Simulation summary

Formula; Space group; System; expt.; Theory; Remark; Result
SnGe2Te2Se; P1; -; -; GGA-PBEsol; -; "mass per unit volume 6.211 g/cm3; mean NN distance 2.741 Å; a-axis length 7.221 Å; b-axis length 7.239 Å; cell length c 7.447 Å; mean bond length at the Te site for 6-fold coordination 3.025 Å"
KF; Fm-3m; -; a = 5.348 Å (cubic NaCl), density = 2.48 g/cm³ (NaCl type, 293 K); GGA-PBEsol; -; "a-axis length 5.306 Å; mass per unit volume 2.583 g/cm3; mean NN distance 2.653 Å; mean bond length at the K site for 6-fold coordination 2.653 Å"
Hf4AlN3; P63/mmc; neutral antisite Al on the N sublattice (Al_N) (site 1 of 2), 48 atoms per supercell, pure elements as reference; -; GGA-PBE; -; formation energy 6.95 eV
Zn2HfZrO6; R3; -; -; GGA-PBEsol; -; volume per atom 11.5 Å³ per atom
tetragonal BaSnF4; -; two-dimensional (2D) nanosheet, 2 monolayers; -; HSE06@PBE; -; calculated minimum vertical band gap 4.385 eV
Si2GeSn; R3m; (11-20) surface, 8.2 Å film, hydrogen-capped; -; GGA-PBE; -; ionization potential (IP) 4.59 eV
SnSiGe2O8; P-1; -; -; MACE-MPA-0+D3(BJ) (machine-learned potential); -; elastic Debye temperature θ_D 721.5 K
Mg2Zn; C2/m; (001) slab, 7.1 Å thick film; -; GGA-PBEsol; -; "mean NN distance 2.752 Å; vertical distance between the film's topmost and bottommost nuclei 5.636 Å; smallest interatomic separation 2.588 Å"
AuZnGa; -; (10-10)-oriented film, approximately 12 Å thick, indexed in the unit cell of the ordered structure; -; vdW-DF2; -; vacuum work function 4.51 eV
In4Se3S; P3m1; neutral Li interstitial (Li_i), 32 atoms per supercell, pure elements as reference; -; PBE+D3(BJ); doubtful; formation energy -0.69 eV
Ti3CN2; P-1; N-site F (F_N) (site 3 of 3), site fraction 1/12; -; GGA-PBEsol; -; density of states within about 0.4 eV of the Fermi energy 0.350 states/eV per atom
InAg3; I4/mmm; -; -; GGA-PBE; -; "mass per unit volume 9.583 g/cm3; mean NN distance 2.979 Å; a-axis length 4.213 Å; cell length c 8.560 Å; mean bond length at the In site for 12-fold coordination 2.995 Å; mean bond length at the Ag site for 12-fold coordination 2.995 Å"
CdHgSTe; P3m1; (11-20) slab, 4.4 Å thick film; -; PET-OMAD-S (machine-learned potential); -; surface formation energy 0.16 J/m²
TaWMo3; Cm; -; -; GGA-PBEsol; -; ΔH_f -0.08 eV/atom
Hf2ZrN2; P2/m; -; -; LAK; -; density of states within about 0.4 eV of the Fermi energy 0.318 states/eV per atom
Be4Se3S; P-43m; neutral S vacancy, 64-atom cell, from the pure elements; -; r²SCAN; -; formation energy 5.66 eV
SnGe7Si4; P3m1; -; -; r²SCAN; -; "a-axis length 3.987 Å; cell length c 19.81 Å"
Ti2NbN3; Immm; (010) slab, 6.5 Å thick film; -; GGA-PBE; -; surface formation energy 1.23 J/m²
CoNiB; Ima2; (010) slab, 9.8 Å thick film; -; GGA-PBEsol; -; vacuum work function 4.40 eV
Sc2TaNbO8; C2; -; -; r²SCAN; -; volume per atom 11.0 Å³ per atom
BaSrRu2O6; Amm2; Cl substituting for O (site 2 of 4), 1 in 18; -; GGA-PBE; -; "density of states within about 0.4 eV of the Fermi energy 0.569 states/eV per atom; spin polarisation near the Fermi level -7.10 %; maximum site-projected spin moment 0.598 μ_B"
Sc3GaN4; I4/mmm; (100) slab, 4.5 Å thick film; -; HSE; -; calculated minimum vertical band gap 2.473 eV
ScInN2; P3m1; -; -; DFT-LDA; -; ΔH_f -1.27 eV/atom
BiSb3Se6; -; Sb-site Sn (Sn_Sb) (site 1 of 3) in a sheet, site fraction 1/6; -; HSE; doubtful; vacuum work function 5.44 eV
PtNi2CuAl6; P3m1; Al-site Cd (Cd_Al) (next to 6 Ni), site fraction 1/18; -; DFT-LDA; doubtful: it includes the strain energy of another functional's geometry; substitution energy E_sub 1.44 eV
TaSi2C3; P3m1; Ta-site Sb (Sb_Ta), site fraction 1/4; -; revTPSS; -; density of states within about 0.4 eV of the Fermi energy 0.311 states/eV per atom
AlWCN; P3m1; (11-20) slab, 4.7 Å thick film; -; GGA-PBE; -; "mean NN distance 1.905 Å; vertical distance between the film's topmost and bottommost nuclei 3.369 Å; smallest interatomic separation 1.844 Å"
Zr2PtCu; P4/mmm; (110) surface, 9.4 Å film; -; GGA-PBEsol; -; vacuum work function 3.79 eV
Mg3P2; Pn-3m; (111) slab, 10.4 Å thick film; -; PET-OMAD-S+D3(BJ) (machine-learned potential); -; surface formation energy 0.69 J/m²
β-tin-type InSb; I-4m2; In-site Hg (Hg_In), 25% Hg doping, -1% biaxial strain in the (001) plane; -; PBEsol+D3(BJ); -; density of states within about 0.4 eV of the Fermi energy 0.409 states/eV per atom
HfZrS4; I-4m2; (100) slab, 10.1 Å thick film; -; r²SCAN; -; calculated VBM–CBM gap 1.26 eV
W2Mo2S7Te; P3m1; N substituting for S (site 5 of 7), 1 in 21; -; rVV10; doubtful; substitution energy E_sub 1.58 eV